## amorphous SiO2 with 1.4 free OH per nm², etch step (*O)2SiF2 + HF(g) + H2O(g) → (*O)SiF3 + *OH + H2O(g) (HF breaking the Si-O back bond, with H2O as the proton's relay; once the site has reacted with 1 HF), at the Si that starts bonded to F at 1.58, F at 1.58, O at 1.59 and O at 1.61 Å, whose 1.61 Å bond breaks, 1.45 nm² cell
HSE06-D3(BJ)//r2SCAN+rVV10 with a ωB97M-V cluster correction results
remark: not checked against measurements; one patch of a glass that a learned potential made; one site of one small amorphous model; the surface is metastable, as it has a lower form
total adsorption energy of the two co-adsorbed reactants (negative for exothermic adsorption): -1.20 eV
reaction energy from separated reactants to adsorbed products: -1.41 eV